GW (G₀W₀@r2SCAN) run on Y3CuSiS7 [P63] finished: calculated band gap = 3.0 eV
r²SCAN run on Sc2PtCu2AuAl2 [No. 115] finished: EFG Vzz (Au) = -1.50 ×10²¹ V/m², η of the EFG at Au = 0.00, absolute value of the nuclear quadrupole coupling constant of gold = 19.8 MHz, frequency of the uppermost Au NQR line = 9.92 MHz
r2SCAN + SOC run on CoNi9Sb2 [No. 123] finished: magnetic anisotropy constant K = 0.11 MJ/m³, E_MCA = 0.047 meV per magnetic atom
HSE run on InGaZnO4 glass, Cu_In defect (remark: this method failed its lab check; a learned potential made the glass; often metastable) finished: standard deviation of the (-1/-2) charge transition level above the VBM across sites = 0.46 eV
r²SCAN run on IrPtCu2 [No. 166] finished: T_Curie = 88 K, TMF = 128 K, paramagnetic Curie–Weiss temperature = 128 K
r²SCAN run on Ag [R-3m] finished: lowest plasmon energy = 3.30 eV, optical transparency window width ΔE above the plasmon = 0.00 eV
r²SCAN run on SrMgAgAu2 [I-4m2], 197Au Mössbauer spectrum finished: Au quadrupole splitting = -2.66 mm/s, EFG Vzz (Au) = -24.6 ×10²¹ V/m², η of the EFG at Au = 0.35
r2SCAN shifted to the HSE06 gap run on Ba2PoO4 [No. 139] finished: direct absorption edge (α = 10 μm⁻¹) = 2.43 eV